DFT results

At the r²SCAN on r²SCAN+rVV10 geometries level, a surface Si atom (bonded to 3 C, and to S of the adsorbate; 0.1 Å above the adsorbate-free surface's top heavy atom) beside reacted H2S (split into SH (on Si) and H (on C)) on clean 4H-SiC (112̄0) (θ = 0.93 nm⁻²) (remark: other products may be lower) shows a Bader atomic charge q(Si) in the electronic ground state of 2.75 e and a QTAIM charge of Si in the presence of the core hole, including the hole's charge of 1.69 e.

At the r²SCAN on r²SCAN+rVV10 geometries level, a surface Si atom (bonded to 2 Si and 4 Ti, and to P of the adsorbate; 0.1 Å below the adsorbate-free surface's top heavy atom; one of 2 alike) beside reacted PCl3 (split into P (on Si and Ti) and 3 × Cl (on Ti)) on bare (001) surface of C54-TiSi₂ (θ = 0.64 nm⁻²) (remark: the thin slab distorts; the surface is metastable, as it has a lower form; other products may be lower) shows a Bader atomic charge q(Si) in the electronic ground state of 0.05 e and a QTAIM charge of Si in the presence of the core hole, including the hole's charge of -0.92 e.

At the r²SCAN on r²SCAN+rVV10 geometries level, a Si atom (in H8NSi3; bonded to 2 H and N, and to Cl of the surface) of reacted trisilylamine (split into ClH8NSi3 (with Cl from the slab, with no bond to the surface) and H (on Ge)) on Si₀.₅Ge₀.₅(100)(2×1) surface with one chlorine atom bonded to each end of every dimer (θ = 0.82 nm⁻²) (remark: one random arrangement of the alloy; other products may be lower) shows a Bader atomic charge q(Si) in the electronic ground state of 2.81 e, a QTAIM charge of Si in the presence of the core hole, including the hole's charge of 2.23 e and a ΔN_Bader of the adsorbate (core-hole state minus ground state, overestimates charge transfer) of 0.39.

According to r²SCAN on r²SCAN+rVV10 geometries, a Si atom (bonded to 2 H and 2 N, and to Si of the surface) of intact adsorbed SiH2(NEt2)2 on bare Si(100), with buckled dimers (p(2×2)) (coverage 0.42 per nm²) (remark: partly dissociated, with a bond stretched by over 18%; at best metastable, as a reacted form is lower) has a Bader atomic charge q(Si) in the electronic ground state of 1.95 e, a QTAIM charge of Si in the presence of the core hole, including the hole's charge of 0.94 e and a ΔN_Bader of the adsorbate (core-hole state minus ground state, overestimates charge transfer) of 0.89.

According to r²SCAN on r²SCAN+rVV10 geometries, a Si atom (in Cl5Si2; bonded to 2 Cl and Si, and to O of the surface) of the adsorbed product of the step O-H* + Si2Cl6 → O-Si(SiCl3)Cl2* + HCl (SiCl3 = trichlorosilyl) on hydroxyl-terminated hexagonal La₂O₃(0001) with a surface OH density of 10.0 nm⁻² (θ = 0.83 nm⁻²) (remark: one of several forms of this termination; the surface is metastable, as it has a lower form; the product may have lower forms; a little less sure, as it converged slowly) has a QTAIM charge of Si in the presence of the core hole, including the hole's charge of 1.62 e and a ΔN_Bader of the adsorbate (core-hole state minus ground state, overestimates charge transfer) of 0.32.

According to r²SCAN on r²SCAN+rVV10 geometries, a Si atom (bonded to 3 Cl and Si, and to 2 O of the surface) of intact adsorbed Si2Cl6 on amorphous HfO₂ surface with OH at an areal density of 6.7 nm⁻² (θ = 0.84 nm⁻²) (remark: one small patch, and a learned potential made the glass; at best metastable, as a reacted form is lower) has a Bader atomic charge q(Si) in the electronic ground state of 2.56 e, a QTAIM charge of Si in the presence of the core hole, including the hole's charge of 1.68 e and a ΔN_Bader of the adsorbate (core-hole state minus ground state, overestimates charge transfer) of 0.35.

At the r²SCAN on r²SCAN+rVV10 geometries level, a Si atom (bonded to N and 3 C; one of 2 alike) of intact adsorbed SiMe3(NHSiMe3) on AlN(101̄0) (clean surface) (θ = 0.59 nm⁻²) (remark: at best metastable, as a reacted form is lower) shows a Bader atomic charge q(Si) in the electronic ground state of 2.83 e, a QTAIM charge of Si in the presence of the core hole, including the hole's charge of 2.02 e and a ΔN_Bader of the adsorbate (core-hole state minus ground state, overestimates charge transfer) of 0.15.

At the r²SCAN on r²SCAN+rVV10 geometries level, a Si atom (bonded to 4 Cl, and to 2 O of the surface) of intact adsorbed SiCl4 on hydroxylated m-ZrO₂(1̄11) slab with 4.5 bridge-bonded OH per nm² of surface (θ = 0.75 nm⁻²) (remark: partly dissociated, with a bond stretched by over 18%; a bond of the surface opens) shows a Bader atomic charge q(Si) in the electronic ground state of 2.98 e, a QTAIM charge of Si in the presence of the core hole, including the hole's charge of 2.48 e and a ΔN_Bader of the adsorbate (core-hole state minus ground state, overestimates charge transfer) of 0.43.